First-principles data

The (11$\bar{2}$1) surface of hexagonal Co$_{5}$Ge (P$\bar{6}$2m) was studied in r2SCAN, where its specific surface energy equals 1.99 J/m².

The (0 0 1) surface of tetragonal Mo$_{3}$La$_{2}$S$_{12}$ (P$\bar{4}$2$_{1}$m) was studied in r2SCAN, where its specific surface energy equals 0.18 J/m².

The ($\bar{1}$ 1 1) surface of triclinic Se$_{5}$S (P1) was studied in r²SCAN+rVV10, where its specific surface energy equals 0.21 J/m².

The (1 3 0) surface of orthorhombic AlY$_{2}$N (Cmcm) was studied in r2SCAN, where its specific surface energy equals 1.16 J/m².

Within r2SCAN, the (10-12) surface of Y4Cu33 (P-3m1) is found to have a specific surface energy of 1.56 J/m².

The (0 1 1) surface of orthorhombic Bi$_{2}$NiBa$_{6}$ (Amm2) was studied in r2SCAN, where its specific surface energy equals 0.31 J/m².

Within r²SCAN+rVV10, the (11$\bar{2}$9) surface of hexagonal Al$_{2}$Te$_{3}$ (P6$_{1}$) is found to have a specific surface energy of 0.52 J/m².

Within r²SCAN+rVV10, the (1 0 0) surface of monoclinic TiZrTe$_{4}$ (P2/m) is found to have a specific surface energy of 0.18 J/m².

Within r2SCAN, the (1 1 1) surface of cubic ZrScC (F$\bar{4}$3m) is found to have a specific surface energy of 1.81 J/m².

Within r2SCAN, the (1 0 0) surface of monoclinic TaTiRhMg$_{2}$O$_{8}$ (C2) is found to have a specific surface energy of 0.92 J/m².

The (0 1 0) surface of orthorhombic Be$_{2}$BO$_{3}$F (Pbca) was studied in r2SCAN, where its specific surface energy equals 0.79 J/m².

The (11$\bar{2}$0) surface of rhombohedral TcMo$_{3}$V$_{4}$ (R$\bar{3}$m) was studied in r2SCAN, where its specific surface energy equals 3.00 J/m².

Within r2SCAN, the (1 0 5) surface of tetragonal ZnFe$_{5}$B$_{2}$ (I4/mcm) is found to have a specific surface energy of 2.26 J/m².

The (0 0 1) surface of tetragonal Rh$_{2}$KSb$_{2}$ (I4/mmm) was studied in r²SCAN+rVV10, where its specific surface energy equals 0.42 J/m².

The (0 1 1) surface of orthorhombic BaSiSe$_{2}$S (Pnma) was studied in r2SCAN (remark: may be polar), where its specific surface energy equals 0.53 J/m².

The (1 0 1) surface of tetragonal Pd$_{4}$Ni (I4/m) was studied in r2SCAN, where its specific surface energy equals 1.83 J/m².

Within r2SCAN, the (0 0 1) surface of monoclinic TiHf$_{2}$O$_{6}$ (P2$_{1}$/c) is found to have a specific surface energy of 1.35 J/m².

Within r2SCAN, the (11-20) surface of Mg12Zn3GaSe16 (R3m) is found to have a specific surface energy of 0.48 J/m².

Within r2SCAN, the (10-10) surface of Y4O5Te (P-3m1) is found to have a specific surface energy of 0.82 J/m².

Within r2SCAN, the (011) surface of Ca4Cu3Ga (Pmc21) (another cut) is found to have a specific surface energy of 0.72 J/m².

The (0 0 1) surface of tetragonal W$_{10}$Pb$_{9}$BaO$_{40}$ (I$\bar{4}$) was studied in r2SCAN, where its specific surface energy equals 0.38 J/m².

Within r2SCAN, the (1 0 0) surface of tetragonal Zr$_{2}$KN$_{3}$ (I4/mmm) is found to have a specific surface energy of 1.21 J/m².

The (1 0 1) surface of tetragonal AlZn$_{2}$NaTe$_{4}$ (I$\bar{4}$) was studied in r2SCAN, where its specific surface energy equals 0.32 J/m².

The (0001) surface of hexagonal CdSHBr (P6$_{3}$mc) was studied in r²SCAN+rVV10, where its specific surface energy equals 0.28 J/m².

Within r2SCAN, the (11$\bar{2}$0) surface of trigonal GaNb$_{3}$Si$_{5}$ (P3$_{1}$21) is found to have a specific surface energy of 2.10 J/m².

Within r2SCAN, the (0 1 0) surface of monoclinic Bi$_{8}$Pb$_{4}$Ni$_{4}$Rb (P2$_{1}$) (no spin) is found to have a specific surface energy of 0.08 J/m².

Within r²SCAN+U, the (10$\bar{1}$4) surface of rhombohedral TiNiO$_{3}$ (R3c) is found to have a specific surface energy of 1.53 J/m².

The (110) surface of Hg4SeS3 (Pmn21) was studied in r²SCAN+rVV10, where its specific surface energy equals 0.27 J/m².

Within r2SCAN, the (01-12) surface of Co3Al4 (R-3m) is found to have a specific surface energy of 2.07 J/m².

The (1 0 0) surface of cubic Al$_{2}$Zr$_{6}$N (Fm$\bar{3}$m) was studied in r2SCAN, where its specific surface energy equals 1.61 J/m².

Within r²SCAN+rVV10, the (0 1 0) surface of monoclinic YTbLi$_{2}$Te$_{4}$ (Cm) is found to have a specific surface energy of 0.77 J/m².

Within r2SCAN, the (0 0 1) surface of orthorhombic TaSr$_{2}$LiO$_{5}$ (Imma) is found to have a specific surface energy of 1.21 J/m².